Simulation summary

* MgZnO2 (R-3m, No. 166), -1% uniaxial strain along [0001]: PET-OMAD-S (machine-learned potential) V/N 9 Å^3/atom
* PbSrNb2O6 (P4/mmm), +1.2% biaxial strain in the (001) plane: DFT-PBE V/N 14 Å^3/atom